Simulation summary

1. SrHPO3·H2O in P21/c, No. 14: r2SCAN+rVV10 E above hull 28 meV atom⁻¹, E_coh 4.69 eV atom⁻¹, crystal density 3.05 g/cm^3
2. C44H32O2P2 in C2, No. 5: r2SCAN+rVV10 E above hull 193 meV atom⁻¹, E_coh 5.35 eV atom⁻¹, crystal density 1.33 g/cm^3
3. Fr2PuF6 in P-3m1: r2SCAN+U E above hull 0.0 meV atom⁻¹, crystal density 6.78 g/cm^3
4. Br6RbSrU in P-31c, No. 163: r2SCAN+U E above hull 29 meV atom⁻¹, crystal density 3.88 g/cm^3